Calculated properties

We ran ωB97M-V/SMD//B3LYP-D4 on aqueous-phase HF2⁻-induced scission of the silicon–nitrogen bond in SiH(NH2)2-NHSiH3 (a cluster representing hydrogen-rich nitride or polysilazane) (3 additional explicit H₂O, etchant at 1 mol L⁻¹, associative reaction path) (remark: this method missed its lab check) and found that its ΔG(INT3, adduct) vs. separated reactants at 25 °C is 18.1 kJ/mol, its Gibbs free energy of the fourth transition state (Si-N bond cleavage) relative to the separated reactants at 25 °C is 28.5 kJ/mol and its Gibbs energy ΔG of the post-reactive complex relative to the reactants at infinite separation (25 °C) is -46.6 kJ/mol.
We ran optB86b-vdW on a 4-layer stack of InSe in AbbA BccB CaaC AbbA stacking (sites lettered from the bottom, anions in capitals) (remark: not checked against measurements) and found that its valence band edge E_v relative to the vacuum above the top surface is -5.613 eV and its CB edge position vs. top vacuum level is -4.940 eV.
When zirconium diboride (space group P6/mmm, #191) (structure type AlB2, shear plane (11-20), shear direction [0001], other σ_ij = 0) is calculated with r²SCAN, the length of the most stretched Zr–B bond at 17.5% shear strain is 2.780 angstrom and the length of the most stretched Zr–B bond at 21% shear strain is 2.834 angstrom.
We ran PBEsol on r²SCAN+rVV10 geometries on Al_Ga at the 180° (10-10) domain wall in wurtzite GaN (inversion boundary IDB* with zigzag structure, defect with q = 0, periodic wall area 99 Å² per defect, wall moved without bending) (remark: not checked against measurements) and found that its activation energy for the domain wall to step through the defect (easier direction) is 3.352 eV, its energy barrier for the domain wall to step through the defect in the harder direction is 3.371 eV, its ΔE_barrier for the DW to pass the defect, overall, easier direction is 3.356 eV, its largest overall uphill energy for the domain wall to get past the defect, harder of the two directions is 3.371 eV and its ΔE‡ for motion of the undefected domain wall, same area of wall is 3.305 eV.
When an inhibitor layer of pyridine (bound by pyridine → C5H4N* + ½ H2) on bare TiN(100) surface (cell footprint 1.78 nm²) is calculated with r²SCAN+rVV10 (remark: this method missed its lab check on layers' densities and losses; its electronic state is in doubt), the number of molecules per unit area at saturation (until sites run out or further molecules gain over 0.5 eV less than the first) is 4.5 molecules per nm².
When the ligand transfer F* + Hhfac → hfac* + HF, which hands hfac to a top Zn atom (originally bonded to 4 F and 1 O) on fluorinated wurtzite ZnO(10-10) with 11.9 F/nm² (simulation cell with a 1.34 nm² cross-section parallel to the surface) is calculated with r²SCAN+rVV10 (remark: the surface is metastable, as it has a lower form), the change in zero-point energy on adsorption, before reaction is 0.01 eV and the zero-point contribution to the reaction energy with reactants and products both at infinite separation is -0.11 eV.
We ran optB88-vdW on rev-vdW-DF2 geometries on an ordered monolayer of the carboxylic acid C19H38O2 (R-COOH → RCOO* + H*, R = octadecyl, H* on a surface anion) on Al2O3(0001) (α phase, clean surface) (molecules packed at 2.56 per nm², 1 to a cell) (remark: this kind of calculation missed its lab check; such changes were mostly too negative; a surface atom has sunk, which raises the work function, and another form may be as low) and found that its coating-induced vacuum level shift without band bending is 0.80 eV.
When cation-deficient wurtzite GaN with 6.25% of cation sites vacant to compensate Hf on 18.8% of cation sites (fully relaxed, one Ga36Hf9N48 SQS, lowest unconstrained polarization switching pathway found for 48 f.u.) is calculated with PBEsol (remark: not checked against measurements), the energy barrier for polarization reversal is 63.9 meV per formula unit.
We ran PBEsol with a finer k-mesh on r²SCAN+rVV10 geometries on a wurtzite AlN(0001) capacitor with shorted RhAl(110) electrodes (ferroelectric: 8 cation layers, single domain, electrodes: CsCl-type RhAl strained to the ferroelectric, interfaces: abrupt) (remark: the same calculation in HSE06 missed its lab check; the electrode is strained by up to 6.4%; sensitive to the k-mesh) and found that its E_C − E_F at the interface that the polarisation points away from is 2.64 eV, its electron injection barrier at the electrode to which the polarization points is 2.43 eV, its hole injection barrier at the electrode from which the polarization points away is 1.57 eV and its hole barrier height for polarization directed toward the interface is 1.79 eV.
When a fluorine-on-nitrogen substitution (FN) in gallium(III) nitride (global-minimum configuration found for each charge state) is calculated with r²SCAN (remark: not checked against measurements), the relaxation volume of the defect with charge 0 is 5.6 Å3, the formation energy sensitivity to equibiaxial tensile strain in the (001) plane for the defect with charge 0, ∂E_form/∂ε is -49 meV/%, the lowest slope of formation energy vs. tensile strain among defect orientations, uniaxial stress along [100], charge 0 is -71 meV/% and the dE_f/dε for uniaxial stress ∥ [100] (ε > 0 in tension, q = 0, max. over orientations) is 64 meV/%.
We ran r²SCAN+rVV10 on a single Ag atom on a free-standing 1H-MoS2 sheet one layer thick, with one S vacancy on its upper face, stretched 6% biaxially (transition state for permeation through the layer) and found that its z (mid-plane of the sheet = 0) is 1.04 angstrom, its Q_B(Ag) is 0.25 e, its local magnetic moment on the Ag atom from Hirshfeld partitioning is 0.01 μ_B, its N↑ − N↓ is 1 μ_B, its nearest-neighbor Ag–S distance is 2.25 angstrom and its nearest-neighbor Ag–Mo distance is 2.75 angstrom.
We ran r²SCAN on an O atom (bonded to 1 In and 3 Zn at 1.94 to 2.13 Å) in amorphous In-Ga-Zn oxide (In:Ga:Zn = 1:3:6) (defect-free, quenched sample 3) (remark: such values missed their lab check; a learned potential made the glass) and found that its ¹⁷O quadrupole coupling constant (C_Q) is -3.32 MHz and its η_Q is 0.56.
When the gas-phase reaction Mo(cyclo[CH2CHCHCHCHCHCH])(CO)2 + Si(OH)2(OSiH3)2 → MoH(cyclo[CH2CHCHCHCHCHCH])(OSi(OH)(OSiH3)2)(CO)2 (second reactant: a molecular model of a geminal silanol; surface modeled: silica) is calculated with ωB97X-D3(BJ), the S(products) − S(reactants) at 298 K and 1 bar is -212.1 J/(mol K) and the ΔZPE_rxn is 0.0 kJ/mol.
We ran HSE06 on r²SCAN geometries on an O atom (bonded to 1 In and 2 Ga; 2.90 Å from the defect) at an O vacancy (charge 0; the missing O was bonded to 2 In and 2 Ga; nearest metals Ga at 1.8 Å, In at 1.8 Å, Ga at 2.2 Å, In at 2.8 Å and Ga at 3.5 Å) in amorphous In-Ga oxide (In:Ga = 1:2) (remark: such values missed their lab check; a learned potential made the glass; includes a lasting rearrangement of the glass) and found that its ¹⁷O quadrupole coupling constant (C_Q) is 5.48 MHz.
We ran PBE0-D3(BJ)/SMD//B3LYP-D4 on the aqueous cleavage of the Si-O bond of Si(CH3)3-OSi(OH)3 (a cluster model of a silylated oxide or low-k film) by HF with HCl (3 further explicit waters, etchant at 1 mol/L, its parts already together, direct path with no adduct) (remark: this method missed its lab check) and found that its G(reactant complex) − G(separated reactants) at 25 °C is 9.2 kJ/mol, its Gibbs energy of activation Δ‡G with respect to the separate reactants (Si-F forms as Si-O breaks, transfer of 2 H, T = 25 °C) is 98.1 kJ/mol and its Gibbs energy ΔG of the post-reactive complex relative to the reactants at infinite separation (25 °C) is 9.6 kJ/mol.
When a fluorine interstitial defect (F_i) in diamond (carbon) (in the lowest-energy configuration along its migration path) is calculated with PBEsol (remark: the same calculation in r2SCAN missed its lab check), the relaxation volume in charge state +1 with the Fermi level at the valence band maximum is 10.3 Å3 and the relaxation volume at charge +1, Fermi level at the bottom of the conduction band is 11.1 Å3.
When the reaction HCl(g) → HCl(surface, split or whole) on HCl-dosed SiO2 (0001) surface (α-quartz, initially 9.7 geminal Si-OH per nm²) after adsorption of 2.8 HCl per nm² (simulation cell with a 1.44 nm² cross-section parallel to the surface) is calculated with HSE06//r²SCAN+rVV10 (remark: not checked against measurements), the ΔE_r averaged over coverage from 0 to this value is -0.16 eV and the ΔE_r averaged over the coverage interval starting at 1.4 nm⁻² and ending at this coverage is -0.16 eV.
When a Zn atom (neighbours O at 1.92, 1.96 and 1.99 Å; H at 2.11 Å; nearest metal In at 2.79 Å; 2.11 Å from the defect) at an O vacancy holding one H (charge 0; as H on metal; the missing O was bonded to 1 In and 3 Zn; nearest metals In at 1.6 Å, Zn at 2.2 Å, Zn at 2.3 Å, Zn at 3.0 Å and In at 3.2 Å) in amorphous-phase InGaZnO4 is calculated with r²SCAN (remark: not checked against measurements; a learned potential made the glass; it may ionize in a larger cell; the isotropic part lacks core polarization; this form is never the stable one in HSE06), the isotropic part of the ⁶⁷Zn hyperfine interaction is 133 MHz, the ⁶⁷Zn hyperfine tensor eigenvalue closest to zero is 125 MHz, the ⁶⁷Zn hyperfine coupling A_yy (intermediate-magnitude principal value) is 129 MHz and the largest-magnitude principal value of the ⁶⁷Zn hyperfine tensor is 146 MHz.
When the surface step WO2Cl2* + B* → WO2Cl* + BCl* on the (110) face of tungsten is calculated with harmonic transition-state theory on RPBE//rev-vdW-DF2, the common logarithm of the rate constant of the back reaction in s⁻¹ per site, at 300 °C and unit coverages is 5.5.
When gaseous SbF5⁻ (doublet, anion of: antimony pentafluoride) is calculated with ωB97X-D3(BJ), the Sb partial atomic charge (Hirshfeld) is 0.56 e, the least positive Hirshfeld partial charge among the fluorine atoms is -0.32 e, the highest Hirshfeld charge on any F atom is -0.28 e, the Hirshfeld spin density on Sb is 0.52, the lowest Hirshfeld spin population on a single F atom is 0.00 and the maximum Hirshfeld N_α − N_β on one F atom is 0.12.
We ran CCSD(T)//ωB97X-D3(BJ) on the gas-phase dissociative electron attachment e⁻ + SbH2Ph → SbHPh⁻ + H (remark: not checked against measurements) and found that its reaction threshold energy from thermochemistry at 0 K is 1.24 eV.
When a pair made of an antimony substitutional and a sulfur substitutional (SbSi–SSi) in silicon (charge +1, atom: Sb with 3 Si at 2.55 Å and 1 S at 3.23 Å, part of the defect) is calculated with PBEsol ΔSCF on r²SCAN geometries (remark: such values missed their lab check, which had only other elements; one k-point can split like atoms by about 0.3 eV), the Sb 3d core-level binding energy shift relative to substitutional Sb on the Si site in charge state +1 is -0.85 eV.
When a platinum-on-aluminum substitution (PtAl) in B2 nickel monoaluminide is calculated with PBEsol (remark: not checked against measurements), the defect relaxation volume is 2.5 Å3, the biaxial strain coefficient of the formation energy, (001) plane, tensile strain positive is -19 meV/% and the strain derivative of the defect formation energy under uniaxial tension along [100] is -6 meV/%.
We ran HSE06 ΔSCF on r²SCAN geometries on a tin-on-yttrium substitution (SnY) in cubic yttria (charge +1, on the Y site with 6 O at 2.28 Å, atom: Y with 6 O at 2.24 to 2.38 Å, 3.5 Å from the defect) (remark: such values missed their lab check, which had only other elements) and found that its Y 3d binding energy shift with respect to the corresponding site in the pristine bulk is 0.39 eV and its Y 3d BE shift referenced to the mean over Y sites in the pristine host is 0.36 eV.